crystal & case & functional & remark & result \\
\hline
the reaction BH2OH* → BHOH* + H* on Ru(0001) & - & r2SCAN+rVV10//rev-vdW-DF2 & not checked against measurements; a bond is so stretched that an adsorbate may be little more than its pieces & reaction energy (each species adsorbed separately) -0.19 eV \\
bare (110) face of molybdenum & reaction MoCp2H2 → MoH(C5H5)2* + H* (MoCp2H2 = bis(cyclopentadienyl)dihydridomolybdenum) at a full inhibitor layer of bis(dimethylamino)dimethylsilane (bound by SiMe2(NMe2)2 → SiC6H17N2* + ½ H2; 2.0 per nm²), simulation cell cross-section 1.54 nm² & optB88-vdW//r2SCAN+rVV10 & not checked against measurements; other bonds change too; the inhibitors move aside, over an unknown barrier & reaction energy (from the separated reactants to the adsorbed products) -1.31 eV \\